Relaxed structures from a DFT study of an O vacancy near the interface of orthorhombic HfO2(100) on amorphous SiO2

They can include metastable forms and reference structures, such as a clean host or a free molecule. Learned potentials proposed many of the starting structures, and made any amorphous part.

A periodic cell (Hf50O173Si37, charge +1, net moment 1 μB), relaxed in r2SCAN:
260
Lattice="11.2608 0 0 0.0512 11.2991 0 0 0 25.829" pbc="T T T"
O 11.158 10.219 0.001
O 6.704 1.062 0.115
O 2.843 6.017 0.203
O 4.903 7.63 0.195
O 7.202 8.833 0.215
O 9.259 1.92 0.317
O 0.316 6.765 0.326
O 4.834 4.14 0.423
O 2.44 10.925 0.415
Hf 2.385 1.849 0.976
Hf 9.055 4.117 0.971
Hf 1.061 4.965 0.991
Hf 3.533 9.309 1.125
Hf 11.241 8.584 1.179
Hf 6.798 10.678 1.246
Hf 4.608 5.872 1.3
Hf 10.414 0.616 1.435
Hf 5.861 2.79 1.357
Hf 8.171 7.393 1.395
O 8.753 10.694 1.723
O 4.212 1.591 1.787
O 10.85 3.679 1.852
O 6.542 6.189 1.875
O 1.837 8.412 1.894
O 7.661 3.314 2.424
O 2.004 3.395 2.444
O 5.307 10.046 2.393
O 0.943 1.087 2.45
O 9.88 7.901 2.543
O 8.847 5.591 2.571
O 4.145 7.872 2.645
O 6.461 1.005 2.706
O 3.213 5.56 2.677
O 10.993 10.191 2.661
O 0.712 6.095 2.943
O 5.286 3.985 3.032
O 7.467 8.644 2.971
O 3.016 10.655 3.021
O 9.759 1.603 3.118
Hf 4.598 0.506 3.604
Hf 0.254 2.835 3.624
Hf 7.027 5.093 3.646
Hf 2.412 7.29 3.619
Hf 9.239 9.657 3.704
Hf 7.911 1.803 4.015
Hf 3.416 4.051 4.025
Hf 10.256 6.279 4.014
Hf 5.629 8.552 3.962
Hf 1.256 10.829 3.979
O 3.474 1.949 4.453
O 10.288 4.214 4.514
O 5.795 6.491 4.475
O 1.235 8.74 4.495
O 8.055 11.045 4.515
O 0.501 1.278 5.019
O 9.52 8.074 5.039
O 5.039 10.309 5.014
O 7.262 3.553 5.053
O 2.727 5.799 5.12
O 1.662 3.528 5.215
O 8.427 5.803 5.197
O 3.915 8.043 5.237
O 10.667 10.335 5.242
O 6.141 1.288 5.293
O 4.647 4.238 5.723
O 0.159 6.5 5.725
O 6.912 8.78 5.679
O 2.446 11.031 5.717
O 9.115 2.01 5.756
Hf 2.293 1.786 6.269
Hf 9.065 4.067 6.282
Hf 4.551 6.318 6.27
Hf 0.069 8.594 6.255
Hf 6.822 10.848 6.266
Hf 10.318 0.623 6.599
Hf 8.081 7.393 6.583
Hf 3.634 9.632 6.603
Hf 5.835 2.861 6.652
Hf 1.352 5.106 6.652
O 6.396 6.19 7.102
O 1.908 8.503 7.122
O 4.112 1.717 7.175
O 10.892 3.939 7.158
O 8.637 10.77 7.15
O 0.831 1.12 7.585
O 9.863 7.92 7.626
O 5.397 10.19 7.641
O 7.613 3.414 7.705
O 3.147 5.625 7.681
O 8.75 5.654 7.815
O 4.266 7.93 7.836
O 10.997 10.162 7.798
O 6.503 1.142 7.936
O 1.986 3.363 7.908
O 0.765 6.223 8.345
O 7.5 8.511 8.33
O 9.739 1.718 8.421
O 5.243 3.924 8.417
O 3.068 10.76 8.365
Hf 4.728 0.625 8.935
Hf 0.185 2.863 8.928
Hf 6.929 5.187 8.89
Hf 2.499 7.39 8.858
Hf 9.19 9.694 8.858
Hf 1.218 10.779 9.128
Hf 10.168 6.396 9.166
Hf 7.901 1.909 9.326
Hf 3.418 4.013 9.325
Hf 5.682 8.659 9.274
O 1.21 8.721 9.643
O 5.678 6.56 9.67
O 10.28 4.322 9.813
O 8.217 11.197 9.925
O 3.511 1.936 9.954
O 0.618 1.21 10.1
O 2.723 5.802 10.234
O 9.564 8.136 10.219
O 5.122 10.416 10.243
O 10.665 10.335 10.336
O 7.278 3.694 10.393
O 8.382 5.948 10.374
O 3.869 8.149 10.505
O 6.153 1.44 10.588
O 1.593 3.52 10.591
O 4.638 4.267 11.037
O 11.259 6.54 11.008
O 6.966 8.901 10.951
O 9.109 2.187 11.139
O 2.258 10.807 11.092
Hf 4.461 6.361 11.414
Hf 0.138 8.633 11.42
Hf 2.179 1.545 11.48
Hf 9.019 4.255 11.471
Hf 6.729 10.915 11.63
Hf 9.976 0.41 11.656
Hf 1.236 5.247 11.814
Hf 8.22 7.533 11.824
Hf 5.917 3.032 12.083
O 6.38 6.318 12.139
Hf 3.372 9.465 12.233
O 1.831 8.207 12.281
O 10.823 3.969 12.498
O 0.302 1.47 12.611
O 8.463 11.011 12.551
O 3.02 5.767 12.793
O 3.498 1.006 12.912
O 9.877 8.172 12.882
O 10.999 10.298 12.916
O 8.786 5.786 12.959
O 5.189 10.334 13.036
O 6.112 1.246 13.099
O 4.618 7.702 13.131
O 1.931 3.268 13.206
O 7.486 3.777 13.213
Si 0.318 2.87 13.389
Si 6.098 7.189 13.55
O 7.29 8.231 13.539
O 4.58 3.414 13.57
Si 4.806 0.489 13.732
O 0.81 5.823 13.748
Si 10.338 9.275 14
Si 7.827 5.136 14.119
O 2.754 9.852 14.117
Si 3.188 3.495 14.334
Si 2.296 6.085 14.276
O 6.484 5.972 14.601
O 0.35 8.716 14.818
O 11.112 2.706 14.882
O 2.901 4.856 15.147
O 2.592 7.403 15.13
Si 1.942 8.883 15.094
O 9.247 9.659 15.146
O 4.768 0.637 15.367
O 2.872 2.331 15.424
O 8.728 5.012 15.463
O 0.526 0.332 16.052
Si 11.146 1.799 16.207
Si 4.117 1.81 16.303
O 9.565 7.41 16.434
O 5.105 3.104 16.477
O 9.592 1.599 16.603
Si 9.273 8.998 16.639
O 1.912 9.445 16.64
Si 9.428 5.82 16.686
O 10.817 5.061 17.055
Si 0.724 10.414 17.117
O 0.647 2.666 17.341
O 7.54 3.057 17.327
O 10.538 9.713 17.423
O 7.857 9.207 17.476
Si 6.061 3.553 17.697
O 3.654 1.422 17.822
Si 8.769 2.185 17.857
Si 11.119 3.857 18.104
O 6.077 5.138 18.064
O 8.611 5.679 18.061
O 1.32 11.113 18.497
O 8.214 0.922 18.689
O 9.773 3.15 18.702
Si 7.282 5.85 18.914
Si 7.04 8.978 18.889
O 5.568 2.729 19.005
O 5.39 9.198 19.149
O 7.118 7.415 19.245
Si 4.216 1.897 19.279
O 0.776 4.376 19.306
O 1.425 6.926 19.721
Si 8.607 0.039 19.994
O 7.735 9.982 19.969
Si 1.417 10.585 19.974
O 4.562 0.549 20.092
O 0.395 9.362 20.168
O 3.273 2.711 20.341
O 7.463 5.102 20.324
Si 1.253 5.429 20.385
O 2.8 9.274 20.351
Si 4.586 9.016 20.552
Si 1.417 8.212 20.656
O 2.704 5.131 20.974
O 1.319 0.381 21.105
O 5.14 4.256 21.191
O 8.3 1.004 21.256
O 4.752 7.592 21.295
Si 3.611 3.894 21.439
Si 6.619 4.685 21.627
O 0.209 5.536 21.619
Si 4.774 0.322 21.691
O 5.08 10.033 21.691
O 7.394 3.41 22.246
O 1.084 7.915 22.18
O 5.932 1.222 22.316
Si 7.441 1.802 22.351
O 3.44 0.599 22.505
Si 1.848 0.71 22.623
O 6.41 5.957 22.613
Si 5.288 7.114 22.797
Si 0.433 6.554 22.868
O 3.416 3.675 23.034
O 1.42 2.177 23.126
O 4.008 6.648 23.633
O 10.315 6.716 23.661
O 6.007 8.302 23.653
O 1.334 10.901 23.655
O 8.147 1.472 23.764
O 1.583 6.138 23.888
Si 2.528 2.888 24.151
Si 2.776 6.941 24.685
O 3.305 1.751 24.969
O 2.597 8.477 25.14
Si 5.806 8.688 25.203
Si 1.156 11.067 25.249
Si 7.9 1.934 25.267
Si 10.114 6.422 25.269
O 1.863 3.596 25.493
O 10.614 4.778 25.521
O 7.388 3.425 25.625
O 5.149 10.109 25.622
O 0.582 1.236 25.746
O 8.568 5.884 25.8
O 9.624 7.978 25.825

A periodic cell (Hf50O173Si37, charge +1, net moment 1 μB), relaxed in r2SCAN:
260
Lattice="11.2608 0 0 0.0512 11.2991 0 0 0 25.829" pbc="T T T"
O 9.645 7.97 -0.001
O 11.155 10.216 0.028
O 6.684 1.076 0.151
O 2.872 6.012 0.166
O 4.938 7.629 0.219
O 9.263 1.9 0.293
O 0.351 6.77 0.307
O 7.241 8.842 0.265
O 4.848 4.136 0.408
O 2.445 10.911 0.381
Hf 2.39 1.841 0.95
Hf 9.07 4.115 0.952
Hf 1.09 4.972 0.984
Hf 3.548 9.289 1.086
Hf 11.247 8.573 1.19
Hf 4.614 5.861 1.299
Hf 6.8 10.681 1.259
Hf 10.415 0.612 1.442
Hf 5.864 2.792 1.357
Hf 8.193 7.376 1.4
O 8.751 10.706 1.746
O 4.213 1.592 1.769
O 10.861 3.683 1.84
O 6.555 6.18 1.867
O 1.854 8.414 1.875
O 0.948 1.087 2.443
O 7.663 3.315 2.412
O 2.011 3.387 2.435
O 5.304 10.043 2.384
O 3.187 5.56 2.649
O 8.859 5.583 2.568
O 4.151 7.867 2.643
O 9.885 7.9 2.551
O 6.452 1.009 2.724
O 10.993 10.19 2.669
O 0.709 6.109 2.936
O 5.278 4.008 3.019
O 7.474 8.632 2.986
O 3.012 10.665 3.016
O 9.762 1.616 3.115
Hf 4.585 0.507 3.599
Hf 0.257 2.839 3.613
Hf 7.032 5.097 3.64
Hf 2.415 7.298 3.612
Hf 9.237 9.659 3.71
Hf 7.911 1.807 4.015
Hf 3.411 4.059 4.015
Hf 10.26 6.28 4.016
Hf 5.632 8.554 3.958
Hf 1.258 10.835 3.976
O 3.478 1.961 4.45
O 10.292 4.218 4.513
O 5.794 6.493 4.472
O 1.238 8.744 4.492
O 8.06 11.052 4.521
O 0.502 1.284 5.013
O 7.261 3.558 5.046
O 9.522 8.076 5.045
O 5.041 10.315 5.007
O 2.729 5.806 5.109
O 1.662 3.537 5.211
O 8.426 5.808 5.197
O 3.917 8.05 5.241
O 10.668 10.339 5.247
O 6.146 1.295 5.304
O 4.645 4.246 5.719
O 0.163 6.507 5.726
O 6.91 8.787 5.683
O 2.451 11.042 5.715
O 9.116 2.019 5.756
Hf 2.291 1.795 6.266
Hf 9.063 4.073 6.28
Hf 4.548 6.323 6.266
Hf 0.068 8.601 6.255
Hf 6.819 10.854 6.267
Hf 10.317 0.631 6.598
Hf 5.83 2.869 6.65
Hf 8.079 7.401 6.584
Hf 3.634 9.64 6.602
Hf 1.352 5.114 6.651
O 6.389 6.204 7.104
O 1.906 8.517 7.127
O 4.108 1.728 7.173
O 10.891 3.952 7.157
O 8.634 10.781 7.157
O 0.828 1.13 7.58
O 9.859 7.931 7.628
O 5.39 10.201 7.634
O 7.605 3.426 7.702
O 3.142 5.638 7.682
O 8.742 5.665 7.816
O 4.26 7.943 7.846
O 10.995 10.171 7.802
O 6.5 1.151 7.943
O 1.983 3.373 7.908
O 0.762 6.235 8.345
O 7.494 8.523 8.335
O 9.736 1.73 8.422
O 5.234 3.935 8.42
O 3.066 10.772 8.369
Hf 4.723 0.64 8.932
Hf 0.18 2.875 8.927
Hf 6.915 5.2 8.89
Hf 2.495 7.402 8.863
Hf 9.185 9.705 8.859
Hf 1.217 10.785 9.129
Hf 10.162 6.404 9.164
Hf 7.896 1.921 9.325
Hf 3.408 4.03 9.33
Hf 5.676 8.67 9.28
O 5.665 6.571 9.681
O 1.209 8.729 9.653
O 10.261 4.332 9.801
O 8.224 11.212 9.939
O 3.512 1.951 9.964
O 0.627 1.219 10.09
O 2.717 5.822 10.244
O 9.553 8.145 10.222
O 5.142 10.434 10.225
O 10.661 10.347 10.335
O 7.264 3.705 10.388
O 8.368 5.96 10.377
O 3.861 8.175 10.54
O 6.15 1.453 10.594
O 1.585 3.539 10.59
O 4.62 4.287 11.045
O 11.253 6.551 11.003
O 6.959 8.911 10.962
O 9.104 2.203 11.138
O 2.252 10.807 11.113
Hf 4.445 6.384 11.431
Hf 0.12 8.644 11.415
Hf 2.173 1.55 11.479
Hf 9.005 4.267 11.464
Hf 6.709 10.924 11.636
Hf 9.95 0.419 11.651
Hf 1.233 5.272 11.825
Hf 8.204 7.537 11.829
Hf 5.894 3.04 12.074
O 6.361 6.333 12.152
O 1.793 8.217 12.321
Hf 3.325 9.467 12.305
O 10.82 3.995 12.469
O 0.291 1.485 12.595
O 8.443 11.031 12.561
O 2.998 5.815 12.819
O 3.468 1.013 12.933
O 9.874 8.162 12.877
O 10.972 10.304 12.915
O 8.769 5.786 12.969
O 5.162 10.344 13.046
O 6.086 1.257 13.102
O 1.919 3.295 13.206
O 7.464 3.776 13.195
O 4.602 7.713 13.175
Si 0.306 2.892 13.358
O 7.281 8.236 13.548
O 4.564 3.435 13.575
Si 6.087 7.196 13.569
Si 4.784 0.502 13.74
O 0.786 5.844 13.761
Si 10.304 9.28 13.99
Si 7.805 5.121 14.115
O 2.715 9.857 14.203
Si 3.173 3.527 14.339
Si 2.262 6.13 14.308
O 6.48 5.973 14.613
O 11.058 2.746 14.837
O 0.29 8.762 14.874
O 9.154 9.62 15.09
O 2.886 4.889 15.155
O 2.503 7.434 15.216
Si 1.875 8.931 15.202
O 4.742 0.643 15.374
O 2.857 2.358 15.426
O 8.694 4.927 15.459
O 0.409 0.321 15.948
Si 11.113 1.82 16.143
Si 4.083 1.809 16.312
O 9.445 7.344 16.4
O 5.093 3.086 16.508
O 9.561 1.63 16.561
Si 9.146 8.931 16.562
Si 9.4 5.751 16.668
O 1.767 9.544 16.75
O 10.828 5.052 17.005
Si 0.496 10.473 17.105
O 0.652 2.67 17.263
O 7.511 2.962 17.415
O 7.736 9.151 17.397
O 10.358 9.676 17.381
Si 6.036 3.503 17.744
O 3.604 1.4 17.821
Si 8.815 2.183 17.862
Si 11.158 3.859 18.061
O 6.094 5.082 18.121
O 8.636 5.524 18.062
O 0.59 0.077 18.503
O 8.41 0.861 18.729
O 9.828 3.13 18.694
Si 7.101 8.857 18.873
O 5.538 2.668 19.034
Si 7.338 5.745 18.955
O 7.282 7.319 19.237
O 5.53 9.114 19.246
Si 4.183 1.828 19.289
O 0.796 4.365 19.272
O 1.31 6.936 19.666
O 7.989 9.807 19.906
Si 0.264 10.932 19.985
Si 8.604 11.269 20.024
O 4.603 0.48 20.057
O 0.501 9.379 20.093
O 3.255 2.668 20.342
Si 1.236 5.459 20.34
O 7.492 5.024 20.382
O 3.075 8.782 20.397
Si 1.558 8.242 20.582
Si 4.691 8.795 20.63
O 2.711 5.144 20.891
O 0.707 0.536 21.188
O 5.121 4.263 21.184
O 8.185 0.769 21.335
O 5.182 7.428 21.338
Si 3.584 3.897 21.398
O 0.234 5.518 21.614
Si 4.62 0.191 21.653
Si 6.618 4.568 21.657
O 5.029 9.93 21.739
O 1.063 7.948 22.091
O 3.154 0.479 22.221
O 7.321 3.206 22.17
O 5.764 1.08 22.376
Si 7.284 1.624 22.399
Si 1.605 0.723 22.562
O 6.511 5.725 22.788
Si 0.465 6.598 22.812
Si 5.476 6.978 22.881
O 3.363 3.661 22.988
O 1.338 2.2 23.137
O 4.099 6.639 23.633
O 10.359 6.734 23.649
O 1.212 10.906 23.644
O 6.188 8.178 23.727
O 8.053 1.355 23.786
O 1.635 6.19 23.823
Si 2.497 2.872 24.119
Si 2.834 6.938 24.644
O 3.275 1.715 24.906
O 2.666 8.474 25.114
Si 10.147 6.423 25.249
Si 5.869 8.662 25.225
Si 1.138 11.065 25.244
Si 7.887 1.914 25.274
O 1.884 3.587 25.488
O 10.641 4.78 25.511
O 7.404 3.419 25.598
O 5.195 10.09 25.591
O 0.577 1.235 25.751
O 8.594 5.881 25.79

A periodic cell (Hf50O173Si37, charge +2), relaxed in r2SCAN:
260
Lattice="11.2608 0 0 0.0512 11.2991 0 0 0 25.829" pbc="T T T"
O 9.653 7.958 0.015
O 6.746 1.04 0.118
O 2.88 5.997 0.163
O 4.941 7.616 0.206
O 7.243 8.829 0.247
O 9.314 1.897 0.293
O 0.363 6.755 0.318
O 4.866 4.118 0.406
O 2.473 10.905 0.412
Hf 2.413 1.816 0.963
Hf 9.092 4.105 0.979
Hf 1.111 4.957 1.002
Hf 3.566 9.292 1.141
Hf 11.268 8.566 1.186
Hf 4.631 5.847 1.296
Hf 6.83 10.668 1.273
Hf 10.449 0.596 1.436
Hf 5.891 2.778 1.357
Hf 8.201 7.373 1.413
O 8.786 10.69 1.733
O 4.24 1.571 1.761
O 10.887 3.67 1.849
O 6.564 6.174 1.877
O 1.869 8.394 1.889
O 0.975 1.074 2.432
O 7.686 3.3 2.42
O 2.035 3.366 2.433
O 5.329 10.028 2.403
O 3.205 5.541 2.647
O 8.869 5.575 2.58
O 9.907 7.889 2.556
O 6.479 0.997 2.713
O 4.169 7.849 2.656
O 11.023 10.178 2.658
O 0.727 6.08 2.938
O 5.298 3.986 3.016
O 7.492 8.635 2.982
O 3.038 10.643 3.017
O 9.787 1.595 3.109
Hf 4.617 0.494 3.61
Hf 0.275 2.825 3.624
Hf 2.431 7.277 3.624
Hf 7.045 5.083 3.651
Hf 9.264 9.647 3.713
Hf 7.936 1.792 4.022
Hf 3.432 4.041 4.02
Hf 10.276 6.267 4.024
Hf 5.651 8.539 3.974
Hf 1.281 10.815 3.982
O 3.494 1.942 4.448
O 10.309 4.202 4.518
O 5.813 6.479 4.482
O 1.256 8.729 4.497
O 8.076 11.036 4.52
O 0.521 1.265 5.011
O 9.536 8.065 5.049
O 5.054 10.302 5.018
O 7.278 3.542 5.052
O 2.747 5.786 5.112
O 1.681 3.519 5.219
O 8.444 5.793 5.205
O 3.933 8.034 5.249
O 10.688 10.325 5.245
O 6.159 1.28 5.3
O 4.663 4.23 5.721
O 0.182 6.494 5.728
O 6.925 8.774 5.689
O 2.467 11.026 5.719
O 9.134 2.004 5.758
Hf 2.304 1.776 6.273
Hf 9.075 4.059 6.29
Hf 4.559 6.307 6.277
Hf 0.083 8.586 6.262
Hf 6.832 10.84 6.274
Hf 10.331 0.614 6.604
Hf 8.093 7.386 6.593
Hf 3.648 9.624 6.614
Hf 5.842 2.853 6.658
Hf 1.364 5.096 6.66
O 6.401 6.19 7.113
O 1.919 8.502 7.133
O 4.119 1.716 7.181
O 10.903 3.937 7.165
O 8.648 10.767 7.16
O 0.839 1.117 7.585
O 9.872 7.918 7.634
O 5.405 10.186 7.647
O 7.615 3.413 7.71
O 3.152 5.622 7.687
O 8.755 5.65 7.824
O 11.01 10.156 7.804
O 6.509 1.136 7.948
O 1.99 3.359 7.93
O 4.27 7.927 7.855
O 0.77 6.222 8.35
O 7.504 8.507 8.345
O 9.745 1.717 8.427
O 5.24 3.918 8.432
O 3.077 10.76 8.374
Hf 4.731 0.627 8.945
Hf 0.185 2.859 8.938
Hf 6.921 5.19 8.899
Hf 2.504 7.384 8.87
Hf 9.198 9.69 8.863
Hf 1.228 10.773 9.136
Hf 10.173 6.392 9.172
Hf 7.9 1.91 9.332
Hf 3.417 4.009 9.346
Hf 5.684 8.655 9.289
O 5.667 6.555 9.692
O 1.224 8.717 9.661
O 10.278 4.321 9.818
O 8.237 11.2 9.949
O 3.518 1.932 9.986
O 0.636 1.206 10.101
O 9.564 8.132 10.23
O 5.139 10.42 10.245
O 2.719 5.803 10.254
O 10.672 10.33 10.333
O 7.264 3.695 10.402
O 8.375 5.949 10.38
O 3.865 8.16 10.547
O 6.157 1.443 10.599
O 1.598 3.515 10.632
O 11.268 6.54 11.013
O 6.964 8.902 10.972
O 9.107 2.193 11.14
O 4.62 4.273 11.069
O 2.262 10.799 11.12
Hf 4.441 6.37 11.442
Hf 0.136 8.632 11.421
Hf 2.171 1.535 11.504
Hf 9.007 4.255 11.467
Hf 9.949 0.403 11.642
Hf 6.719 10.915 11.642
Hf 1.225 5.246 11.84
Hf 8.211 7.529 11.831
Hf 5.892 3.036 12.09
O 6.361 6.324 12.16
O 1.808 8.222 12.34
Hf 3.349 9.464 12.3
O 10.81 3.978 12.493
O 0.276 1.464 12.605
O 8.452 11.014 12.57
O 2.997 5.783 12.835
O 9.881 8.152 12.886
O 10.983 10.293 12.905
O 3.465 0.989 12.971
O 8.771 5.779 12.962
O 6.102 1.255 13.1
O 5.18 10.342 13.075
O 7.457 3.774 13.22
O 4.601 7.705 13.179
O 1.876 3.244 13.295
Si 0.259 2.858 13.393
O 4.529 3.381 13.609
Si 6.087 7.191 13.572
O 7.288 8.222 13.561
Si 4.805 0.507 13.751
O 0.778 5.829 13.774
Si 10.305 9.284 13.982
Si 7.807 5.131 14.114
O 2.744 9.85 14.209
Si 2.257 6.097 14.317
Si 3.146 3.482 14.393
O 6.47 5.966 14.621
O 10.904 2.681 14.839
O 0.291 8.782 14.885
O 9.162 9.648 15.086
O 2.863 4.86 15.185
O 2.503 7.409 15.214
Si 1.89 8.908 15.171
O 4.833 0.711 15.394
O 2.854 2.325 15.528
O 8.71 4.992 15.454
O 0.294 0.288 15.924
Si 10.928 1.755 16.145
Si 4.163 1.856 16.333
O 9.491 7.379 16.38
O 4.993 3.265 16.51
Si 9.13 8.948 16.548
O 9.384 1.511 16.596
Si 9.405 5.796 16.672
O 1.78 9.528 16.724
O 10.785 5.017 17.038
Si 0.478 10.418 17.034
O 7.473 3.259 17.105
O 0.457 2.58 17.293
O 7.683 9.124 17.337
O 10.334 9.683 17.405
Si 6.046 3.81 17.591
Si 8.548 2.262 17.741
O 3.924 1.365 17.912
O 6.114 5.364 18.048
Si 10.982 3.789 18.081
O 8.658 5.669 18.098
O 0.745 0.023 18.44
O 7.704 1.139 18.564
O 9.595 3.103 18.647
Si 6.935 8.913 18.771
O 5.697 3.012 18.974
Si 7.361 5.91 18.982
O 5.3 8.954 19.044
Si 4.535 1.979 19.28
O 0.591 4.233 19.342
O 7.33 7.477 19.353
O 1.299 6.796 19.699
O 7.448 10.134 19.736
Si 7.176 0.404 19.859
Si 0.739 10.824 19.91
O 0.486 9.293 20.033
O 5.415 0.729 20.104
O 3.559 2.529 20.436
O 7.472 5.106 20.373
Si 1.123 5.315 20.377
O 2.979 8.789 20.4
Si 4.609 8.743 20.518
Si 1.503 8.12 20.584
O 2.585 4.901 20.872
O 0.831 0.458 21.147
O 7.843 0.987 21.185
O 5.086 4.481 21.162
O 5.09 7.441 21.317
Si 3.647 3.87 21.447
O 5.095 9.956 21.507
Si 4.785 0.203 21.724
Si 6.591 4.711 21.666
O 0.169 5.457 21.67
O 3.235 0.417 21.964
O 0.984 7.905 22.081
O 7.155 3.324 22.263
Si 1.736 0.699 22.538
Si 7.224 1.749 22.482
O 5.735 1.071 22.665
O 6.527 5.869 22.788
Si 0.423 6.556 22.847
Si 5.425 7.059 22.878
O 1.474 2.19 23.045
O 3.498 3.632 23.035
O 4.068 6.657 23.621
O 1.386 10.895 23.629
O 8.149 1.446 23.749
O 10.327 6.714 23.676
O 6.089 8.303 23.689
O 1.628 6.185 23.823
Si 2.57 2.85 24.135
Si 2.817 6.947 24.662
O 3.302 1.648 24.883
O 2.65 8.479 25.128
Si 5.851 8.682 25.238
Si 1.199 11.043 25.239
Si 7.942 1.91 25.279
Si 10.15 6.405 25.28
O 1.929 3.559 25.479
O 10.66 4.765 25.526
O 7.43 3.403 25.615
O 5.185 10.102 25.634
O 0.614 1.212 25.717
O 8.606 5.863 25.814
O 11.203 10.189 25.811
